First-principles data

Task: estimate the r²SCAN result for Ho₂SCl₂ (space group R3̄m).
Answer: resistivity ρ at 300 K 91.6 uOhm cm

Task: estimate the r²SCAN result for the (110) surface of simple cubic barium bismuth oxide.
Answer: surface formation energy 0.51 J/m^2

Task: estimate the r²SCAN result for the (114) surface of MnPd₄Au₃ (space group I4/mmm).
Answer: surface formation energy 1.28 J/m^2

Q: What does a photodiode's simulation (drift-diffusion, with HSE06's gap and AMSET on r2SCAN's bands) give for β-Ca2SiO4 (space group P21/c)?
A: The η × f_3dB is 0.00 GHz and the QE (λ = 193 nm) is 0.00 %.

Q: What does BSE on r2SCAN give for La(CN₂)F (space group Cmcm)?
A: The C K-edge linear dichroism is 16.60 Mb and the E_CBM − E_peak for the first C K-edge XANES peak (BSE) is 2.1 eV.

Q: What does r²SCAN give for Na₅Ca₂ (space group R3̄m)?
A: The electron mean free path–resistivity product λρ_0 is 19.4 10⁻¹⁶ Ω m², the best-axis resistivity scaling figure of merit ρ0 × λ is 18.1 10⁻¹⁶ Ω m², the resistivity × electron MFP, worst axis is 20.0 10⁻¹⁶ Ω m² and the current spin polarization (I_maj − I_min)/(I_maj + I_min) is -10 %.

Q: What does GGA-PBEsol give for Ni₃InGa₂ (space group P6/mmm)?
A: The average volume per atom is 14.6 Å3/atom.

Task: estimate the r²SCAN result for KBaBP2O8 (space group Cc).
Answer: ΔHf -2.75 eV/atom

Task: estimate the r²SCAN result for the (122̄) surface of Pd₃Ag₆Au₂ (space group P1̄).
Answer: workfunction 4.72 eV

Task: estimate the r²SCAN result for the (111) surface of Y₄Zr₃O₁₂ (space group P1̄).
Answer: surface formation energy 0.99 J/m^2

Task: estimate the HSE06 result for Ag2ScAlO4 (space group P-3m1).
Answer: net magnetization 0.00 μB per atom

Task: estimate the r2SCANh result for HfB2O5 (space group P21/c) (remark: without LO-TO splitting).
Answer: highest optical phonon frequency at Γ 1171 1/cm

Task: estimate the r2SCAN+U result for BaMn2Fe4O11 (space group Cc).
Answer: elastic shear modulus 84 GPa and elastic modulus (E) 215 GPa

Experimentally, Bi12SiO20 (I23) has a static permittivity of 56.
Task: estimate the HSE06 result for Bi₁₂SiO₂₀ (bismuth silicon oxide) (space group I23).
Answer: static dielectric constant κ 52.8

Task: estimate the HSE06 result for Sr₂Sc₂O₅ (space group Cmce).
Answer: calculated direct band gap 4.94 eV, bandgap calculated with spin–orbit coupling (SOC) 4.89 eV, mass density 5.03 g/cc and signed distance to the hull of all other phases (positive above) 212 meV/atom

Q: What does r²SCAN give for the (110) surface of Heusler Ru₂FeSi?
A: The workfunction is 4.66 eV.